First-principles data

LDA gives an aluminum-for-chromium substitution in Cr₃Ge [Pm3̄n, No. 223] (sublattice concentration 1/24) (remark: doubtful: it includes the strain energy of another functional's geometry) a ΔE_sub of 0.84 eV.
r²SCAN+D3(BJ)-ATM predicts that a nitrogen-for-carbon substitution in antiperovskite AlCY₃ (sublattice concentration 1/8) has a ΔE_sub of -2.85 eV.
LDA predicts that a vanadium-for-tantalum substitution in AsFeTa [Pnma, No. 62] (sublattice concentration 1/8) (remark: doubtful: it includes the strain energy of another functional's geometry) has a ΔE_sub of 0.18 eV.
r2SCAN predicts that a sulfur-for-selenium substitution in Cu₂O₅Sc₂Se₂Sr₃ [I4/mmm, No. 139] (sublattice concentration 1/4) has a ΔE_sub of -0.23 eV.
PET-OMat-S (machine-learned potential) predicts that an arsenic-for-silicon substitution in HfNi₂Si₂ [I4/mmm, No. 139] (sublattice concentration 1/18) has a ΔE_sub of 0.69 eV.
PBEsol gives Fe substituting for Zn (next to 3 Se and 1 Te) in Zn3Se2Te [C222] (1 in 12) a ΔE_sub of 1.69 eV.
HSE06 gives an iodine-for-sulfur substitution (site 2 of 2) in AgS₂Y [P2₁2₁2₁, No. 19] (sublattice concentration 1/16) a ΔE_sub of 2.14 eV.
LDA predicts that In substituting for Zn in AgZnGa [I4mm] (1 in 9) (remark: doubtful: it includes the strain energy of another functional's geometry) has a ΔE_sub of 0.53 eV.
r²SCAN+D3(BJ) gives an arsenic-for-tellurium substitution (next to 4 Cd) in Cd₃Mg₃Se₄Te₂ [P3m1, No. 156] (sublattice concentration 1/8) a ΔE_sub of 1.34 eV.
mBEEF gives a europium-for-strontium substitution in AlAu₄Sn₃Sr₂ [P4̄m2, No. 115] (sublattice concentration 1/6) (remark: doubtful: it includes the strain energy of another functional's geometry) a ΔE_sub of -0.03 eV.
PET-MAD-S 1.6 (machine-learned potential) gives Sr substituting for Ba (next to 2 Ga and 6 Pt) in Ba3Pt3Ga [P-1] (1 in 12) a ΔE_sub of 0.01 eV.
AM05 gives an iodine-for-tellurium substitution in BiPd₂Te₃ [P3̄m1, No. 164] (sublattice concentration 1/18) (remark: doubtful: it includes the strain energy of another functional's geometry) a ΔE_sub of 0.43 eV.
SevenNet-l3i5+D3(BJ) (machine-learned potential) predicts that a sulfur-for-fluorine substitution (next to 1 Sn) in F₆PbRb₂Sn [R3, No. 146] (sublattice concentration 1/24) has a ΔE_sub of 3.25 eV.
r2SCAN gives a gallium-for-indium substitution in InNp₂Pd₂ [P4/mbm, No. 127] (sublattice concentration 1/6) (remark: not the ground state; doubtful: it includes the strain energy of another functional's geometry) a ΔE_sub of -1.81 eV.
rev-vdW-DF2 predicts that a lead-for-tungsten substitution in BW [C2/c, No. 15] (sublattice concentration 1/14) (remark: doubtful: it includes the strain energy of another functional's geometry) has a ΔE_sub of 7.04 eV.
r2SCAN predicts that a tungsten-for-zinc substitution in wurtzite-stannite Cu₂GeS₄Zn (sublattice concentration 1/4) has a ΔE_sub of 3.64 eV.
r2SCAN gives a bismuth-for-magnesium substitution (site 2 of 3) in Cd₃Mg₃SSe₅ [Cm, No. 8] (sublattice concentration 1/9) a ΔE_sub of 3.82 eV.
HSE06 predicts that a lead-for-indium substitution (site 2 of 3) in GaInN₂ [Pm, No. 6] (sublattice concentration 1/6) has a ΔE_sub of 2.59 eV.
vdW-DF2 predicts that a niobium-for-zirconium substitution in CaP₄Y₂Zr [P2/m, No. 10] (sublattice concentration 1/4) (remark: doubtful: it includes the strain energy of another functional's geometry) has a ΔE_sub of 1.83 eV.
r²SCAN+SOC predicts that a scandium-for-niobium substitution (6-fold site) in B₂Nb₃ [P4/mbm, No. 127] (sublattice concentration 1/18) has a ΔE_sub of 1.12 eV.
HSE06 predicts that a rhodium-for-magnesium substitution in monoclinic MgO₄W (sublattice concentration 1/4) has a ΔE_sub of 5.51 eV.
HSE06 gives a cadmium-for-gallium substitution in As₂BGa [P3m1, No. 156] (sublattice concentration 1/9) (remark: doubtful) a ΔE_sub of 1.48 eV.
PET-OMat-S (machine-learned potential) gives a germanium-for-lead substitution in pyrite-type O₂Pb (sublattice concentration 1/16) a ΔE_sub of -1.44 eV.
PET-OMAD-S (machine-learned potential) predicts that a palladium-for-platinum substitution (site 1 of 2) in Ni3Ti-type Pt₃Ti (sublattice concentration 1/24) has a ΔE_sub of 0.18 eV.